Simulation summary

HfSnSe4 (P4/mmm) / DFT (PBE) / near-Fermi-level density of states (DOS, window half-width ≈ 0.2 eV): 0.597 states/eV per atom
YPb3 (Pm-3m) / r2SCAN meta-GGA (remark: doubtful) / near-Fermi-level density of states (DOS, window half-width ≈ 0.2 eV): 0.558 states/eV per atom / average band velocity magnitude at EF: 6.868 10⁵ m/s
trigonal ordered Sn₀.₂₅Ge₀.₇₅ (P3m1, no. 156), +4.5% [1-100]/[0001] shear strain / PW91 / near-Fermi-level density of states (DOS, window half-width ≈ 0.2 eV): 0.094 states/eV per atom
orthorhombic PtCoGeSi (Pmc2₁, no. 26) / DFT (PBEsol) / near-Fermi-level density of states (DOS, window half-width ≈ 0.2 eV): 0.230 states/eV per atom